Computed values

| Crystal | Space group | System | Method | Result |
|---|---|---|---|---|
| SiAl2 | P-3m1, no. 164 | lattice fixed to that of GaAl2 | SCAN | density of states within about 0.2 eV of the Fermi level 0.396 states/eV per atom |
| SnGe6Pb | P3m1, no. 156 | - | DFT-PBE | density of states within about 0.2 eV of the Fermi level 0.140 states/eV per atom |
| HfTiMo2CN3 | P3m1 | +2.4% uniaxial strain along [1-100] | DFT-PBE | density of states within about 0.2 eV of the Fermi level 0.669 states/eV per atom; energy relative to the unstrained cell 5.801 meV/atom; uniaxial stress, positive in tension 7.803 GPa |
| mercuric sulfide | P6_3/mmc, no. 194 | - | PBE+D3(BJ) | density of states within about 0.2 eV of the Fermi level 0.220 states/eV per atom; mean Fermi velocity 4.294 10⁵ m/s; energy relative to the P3221 structure 204.6 meV/atom |